Simulation summary

Task: estimate the vdW-DF3-opt2 result for FeGaN2 in P-4m2, No. 115 (remark: doubtful: the cell and its end members may not have kept one structure).
Answer: energy of mixing from GaN and FeN in the F-43m structure 327.2 meV/atom